Computed values

compound & symmetry & experiment & theory & result \\
\hline
Mg$_2$GeO$_4$ & #62 & Mg2GeO4 (spinel, Fd-3m): optical gap 5.1 eV (film, spectroscopic ellipsometry) & HSE06 & calculated band gap 5.50 eV \\
ScIrH$_3$ & #63 & - & r²SCAN & phonon-limited resistivity at 300 K 11.7 μΩ cm \\